Compound	Symmetry	Method	Result
Ni$_{3}$FeO$_{4}$	I4/mmm	r²SCAN+rVV10	E$_{form}$ -1.14 eV atom⁻¹
Cr$_{2}$AlB$_{2}$	Pmmn	DFT-PBE	D$_{calc}$ 5.32 g/cc; energy above the convex hull of competing phases 35 meV per atom; atomization energy per atom 5.27 eV atom⁻¹; N(E$_{F}$) 0.55 per eV per atom